First-principles data

Si: silicon with 1 As, 2 N and 1 H added, in charge state +1, structure f458e0; PBEsol; energy from the start: -0.64 eV